At the rev-vdW-DF2//r²SCAN+rVV10 level, the reaction N-H* + HfCp(OMe)3 → N-Hf(C5H5)(OMe)2* + MeOH (HfCp(OMe)3 = (cyclopentadienyl)trimethoxohafnium) at a full inhibitor layer of acetic acid (bound by AcOH + NH2* → C2H3O2* + NH3; 4.3 per nm²), less one molecule per cell, on amorphous Si3N4 with surface densities of 4.3 NH2 and 4.3 NH per nm² (1.16 nm² periodic slab model) (remark: not checked against measurements; its edge-sharing tetrahedra may be unusually reactive; one patch of a glass that a learned potential made; the slab has a lower form) shows an energy of the transition state with respect to the separated reactants of 0.23 eV, a transition-state energy relative to the adsorbed state of 1.09 eV, a change in transition-state energy due to the inhibitor (inhibited − uninhibited, most favorable site on each) of 0.61 eV, a final-state energy with products adsorbed, relative to reactants at infinite separation of 0.15 eV and a ΔE_rxn (separated reactants → separated products) of 0.10 eV. According to optB88-vdW//r²SCAN+rVV10, the reaction [C8H20NSi]* + HfCl4 → Cl* + [C8H20NSi]HfCl3* at a full inhibitor layer of butyl(dimethylamino)dimethylsilane (bound by SiMe2(nBu)(NMe2) → SiC8H20N* + ½ H2; 1.3 per nm²) on clean Cu(111) (1.48 nm² periodic slab model) (remark: not checked against measurements) has an energy of the transition state with respect to the separated reactants of 0.45 eV, a transition-state energy relative to the adsorbed state of 1.16 eV and a final-state energy with products adsorbed, relative to reactants at infinite separation of 0.23 eV. According to ωB97M-V//r²SCAN+rVV10, the reaction O-H* + HfCp(OMe)3 → O-Hf(C5H5)(OMe)2* + MeOH (HfCp(OMe)3 = (cyclopentadienyl)trimethoxohafnium) at a full inhibitor layer of acetic acid (bound by AcOH + OH* → C2H3O2* + H2O; 3.4 per nm²) on amorphous SiO2 with 4.1 OH/nm² (1.45 nm² periodic slab model) (remark: not checked against measurements; one patch of a glass that a learned potential made; the slab has a lower form) has an energy of the transition state with respect to the separated reactants of -0.44 eV, a transition-state energy relative to the adsorbed state of 0.48 eV, a change in transition-state energy due to the inhibitor (inhibited − uninhibited, most favorable site on each) of 0.63 eV, a final-state energy with products adsorbed, relative to reactants at infinite separation of -0.78 eV and a ΔE_rxn (separated reactants → separated products) of -0.40 eV. At the optB88-vdW//r²SCAN+rVV10 level, the reaction [C2H3O2]* + WF6 → F* + [C2H3O2]WF5* at a full inhibitor layer of acetic acid (bound by AcOH → C2H3O2* + ½ H2; 5.6 per nm²), less one molecule per cell, on TiN (100), bare (1.78 nm² periodic slab model) (remark: not checked against measurements; from a constrained structure, not a true saddle) shows an energy of the transition state with respect to the separated reactants of -0.35 eV and a transition-state energy relative to the adsorbed state of 1.93 eV. At the rev-vdW-DF2//r²SCAN+rVV10 level, the reaction O-H* + Hf(NEtMe)4 → O-Hf(NEtMe)3* + HNEtMe (Hf(NEtMe)4 = tetrakis(ethylmethylamido)hafnium) at a full inhibitor layer of bis(dimethylamino)dimethylsilane (bound by SiMe2(NMe2)2 + H* → SiC4H12N* + C2H7N; 1.7 per nm²), less one molecule per cell, on amorphous HfO2 with 6.7 OH per nm² (1.19 nm² cell) (remark: not checked against measurements; one patch of a glass that a learned potential made; other bonds change too) shows an energy of the transition state with respect to the separated reactants of -1.06 eV, a change in transition-state energy due to the inhibitor (inhibited − uninhibited, most favorable site on each) of 0.70 eV, a final-state energy with products adsorbed, relative to reactants at infinite separation of -1.08 eV and a ΔE_rxn (separated reactants → separated products) of -2.14 eV. At the rev-vdW-DF2//r²SCAN+rVV10 level, the reaction Mo(NtBu)2(NMe2)2 → Mo(NtBu)2(NMe2)* + NMe2* (Mo(NtBu)2(NMe2)2 = bis(tert-butylimido)bis(dimethylamido)molybdenum) at a full inhibitor layer of butanal (bound by butanal → C4H7O* + ½ H2; 4.0 per nm²) on clean W(110) (1.48 nm² periodic slab model) (remark: not checked against measurements; a structure isn't fully relaxed; from a constrained structure, not a true saddle; the inhibitors move aside, over an unknown barrier) shows an energy of the transition state with respect to the separated reactants of 4.23 eV, a transition-state energy relative to the adsorbed state of 4.79 eV and a change in transition-state energy due to the inhibitor (inhibited − uninhibited, most favorable site on each) of 8.98 eV. At the r²SCAN+rVV10 level, the reaction Mo(C6H6)2 → C12H11Mo* + H* (by C-H scission) at a full inhibitor layer of butanethiol (bound by BuSH → C4H9S* + ½ H2; 5.9 per nm²) on clean Mo(110) (1.54 nm² periodic slab model) (remark: not checked against measurements; a structure isn't fully relaxed; from a constrained structure, not a true saddle; the inhibitors move aside, over an unknown barrier) shows an energy of the transition state with respect to the separated reactants of 6.38 eV and a change in transition-state energy due to the inhibitor (inhibited − uninhibited, most favorable site on each) of 9.74 eV. At the optB88-vdW//r²SCAN+rVV10 level, the reaction [C2H5O]* + MoCl5 → Cl* + [C2H5O]MoCl4 at a full inhibitor layer of ethanol (bound by EtOH + OH* → C2H5O* + H2O; 4.1 per nm²), less one molecule per cell, on amorphous TiO2 with 4.1 OH per nm² (1.46 nm² cell) (remark: not checked against measurements; from a constrained structure, not a true saddle; one patch of a glass that a learned potential made; the products lie above the transition state) shows an energy of the transition state with respect to the separated reactants of -1.08 eV. At the optB88-vdW//r²SCAN+rVV10 level, the reaction O-H* + Hf(NO3)4 → O-Hf(NO3)3* + HNO3 on hydroxylated monoclinic ZrO2 (-111) surface with a bridging OH density of 4.5 nm⁻² (1.33 nm² periodic slab model) (remark: r2SCAN+rVV10 missed its lab check on barriers; a higher saddle may lie on the way; a lower path may exist; the saddle may be that of another motion) shows an energy of the transition state with respect to the separated reactants of -1.89 eV. According to optB88-vdW//r²SCAN+rVV10, the reaction Hf(NO3)4 → Hf(NO3)4* (between the inhibitors) at a full inhibitor layer of acetylacetone (enol) (bound by Hacac → C5H7O2* + ½ H2; 2.5 per nm²) on clean Ru(0001) (1.57 nm² periodic slab model) (remark: not checked against measurements; the inhibitors move aside, over an unknown barrier; the top may be a constrained point on the way into the layer) has an energy of the transition state with respect to the separated reactants of -0.38 eV. According to rev-vdW-DF2//r²SCAN+rVV10, the reaction [C5H7O2]* + Ru(tmm)(CO)3 → [C5H7O2]Ru(tmm)(CO)2* + CO (Ru(tmm)(CO)3 = tricarbonyl(trimethylenemethane)ruthenium) at a full inhibitor layer of acetylacetone (enol) (bound by Hacac → C5H7O2* + ½ H2; 2.4 per nm²) on clean Pt(111) (1.67 nm² periodic slab model) (remark: not checked against measurements; an unconfirmed saddle) has an energy of the transition state with respect to the separated reactants of 1.27 eV and a transition-state energy relative to the adsorbed state of 1.84 eV. According to rev-vdW-DF2 on r²SCAN+rVV10 geometries, the reaction Si-O + H2 → Si-H + H-O of one molecule with one Si-O bond in amorphous SiO2 containing one OH for every six silicon atoms (simulated as Si36O75H6) (for one representative 1.61 Å Si–O bond, attacked Si coordinated by 4 O, leaving O by 2 Si, Si–O–Si angle 134°) (remark: barely checked against measurements; the glass is a bond-switching model; probably about 0.2 eV too low, to judge by coupled cluster on molecules) has a transition-state energy relative to the gas-phase molecule and pristine glass of 2.41 eV and an Ea (from the molecule's lowest state next to the bond) of 2.55 eV. At the rev-vdW-DF2//r²SCAN+rVV10 level, the reaction Hf(NMe2)4 → Hf(NMe2)3* + NMe2* (Hf(NMe2)4 = tetrakis(dimethylamido)hafnium) at a full inhibitor layer of acetic acid (bound by AcOH → C2H3O2* + ½ H2; 6.8 per nm²), less one molecule per cell, on clean Co(0001) (1.47 nm² periodic slab model) (remark: not checked against measurements; the top may be a constrained point on the way into the layer) shows an energy of the transition state with respect to the separated reactants of -0.08 eV. According to r²SCAN+rVV10, the reaction [C6H5N]H* + MoO2Cl2 → [C6H5N]MoOCl2(OH)* at a full inhibitor layer of aniline (bound by aniline + OH* → C6H6N* + H2O; 3.9 per nm²) on amorphous Ta2O5 with 4.7 OH/nm² (1.27 nm² periodic slab model) (remark: not checked against measurements; one patch of a glass that a learned potential made; the slab has a lower form) has an energy of the transition state with respect to the separated reactants of 0.77 eV, a transition-state energy relative to the adsorbed state of 1.31 eV and a final-state energy with products adsorbed, relative to reactants at infinite separation of 0.35 eV. At the r²SCAN+rVV10 level, the reaction N-H* + MoCl5 → N-MoCl4* + HCl on a-Si2N2O (NH2: 1.7 nm⁻², OH: 3.4 nm⁻², NH: 3.4 nm⁻²) (1.18 nm² periodic slab model) (remark: this method missed its lab check on barriers; its edge-sharing tetrahedra may be unusually reactive; one patch of a glass that a learned potential made; the slab has a lower form) shows an energy of the transition state with respect to the separated reactants of -0.55 eV. According to rev-vdW-DF2 on r²SCAN+rVV10 geometries, the reaction Si-F + H2 → Si-H + HF of one molecule with one Si-F bond in amorphous Si36F8O68 representing fluorosilicate glass (SiOF) with 7 at.% F (for one reaction site picked to give a low-energy product, where F bonded to 1 Si is displaced from Si bonded to 1 F and 3 O, breaking a 1.58 Å bond) (remark: barely checked against measurements; the glass is a bond-switching model; probably about 0.2 eV too low, to judge by coupled cluster on molecules) has a transition-state energy relative to the gas-phase molecule and pristine glass of 2.69 eV and an Ea (from the molecule's lowest state next to the bond) of 2.58 eV.